At the r²SCAN level, the (11-20) Ti₃TaIn₂ surface (P-3m1, no. 164) (9.3-Å-thick slab) shows a vacuum work function of 4.55 eV.
At the GGA-PBEsol level, the (001) RbTlAu₂I₄ surface (I222, no. 23) (13.0-Å-thick slab) shows an ionisation energy of 5.78 eV.
At the r²SCAN level, the (010) InAlTe₃ surface (P2₁/c, no. 14) (8.1-Å-thick slab) shows an E_vac − E_CBM of 4.17 eV.
According to mBEEF, a substitutional Ru impurity at the Ti site (Ru_{Ti}) in ilmenite-type MgTiO₃ (sublattice concentration 1/14) has a theoretical widest gap in the density of states around EF of 1.142 eV and a theoretical HOMO-LUMO gap of 0.791 eV. Measurements on undoped MgTiO3 (geikielite, R-3) find a band gap of 3.7 eV.
At the DFT-LDA level, a (100) film of HfCuSi2 (about 7 Å thick, with Ni for the outermost Cu) shows a theoretical E_gap of 0.00 eV.
According to DFT-LDA, Cr substituting for Si (site 1 of 2) in keatite (SiO2) (P43212) (1 in 12) (remark: doubtful: it includes the strain energy of another functional's geometry) has a ΔE_sub of 4.51 eV.
According to r²SCAN, Cl substituting for Se in AgInSe2 (R-3m) (1 in 26) (remark: doubtful: it includes the strain energy of another functional's geometry) has a ΔE_sub of -1.17 eV.
At the r²SCAN level, a substitutional Ga impurity at the Si site (Ga_{Si}) in Sc₇Si₂Te₂ (Imm2, no. 44) (sublattice concentration 1/6) shows a density of electronic states g(E) within roughly 0.4 eV on either side of the Fermi level of 0.886 states/eV per atom.
According to GGA-PBEsol, the (11-20) surface of PtAgBi6 (R-3) (3.5 Å film) has a density of electronic states g(E) within roughly 0.2 eV on either side of the Fermi level of 0.448 states/eV per atom.
According to MACE-MPA-0 (machine-learned potential), Mg2IrAl3 (P63/mmc) has a Voigt–Reuss–Hill shear modulus of 56.15 GPa, a polycrystalline Young's modulus (Hill) of 140.7 GPa, an elastic stiffness c11 of 147.0 GPa, an elastic stiffness c12 of 54.21 GPa, an elastic stiffness c13 of 62.18 GPa and an elastic stiffness c33 of 222.2 GPa.
According to rev-vdW-DF2, the (100) W₂NiP₃ surface (C2/m, no. 12) (12.1-Å-thick slab) has a density of electronic states g(E) within roughly 0.2 eV on either side of the Fermi level of 0.586 states/eV per atom.
According to HSE, a neutral Zr monovacancy (V_{Zr}) in ZrTaNb₂ (P4/mmm, no. 123) (simulation box of 32 atoms) has a density of electronic states g(E) within roughly 0.4 eV on either side of the Fermi level of 1.076 states/eV per atom.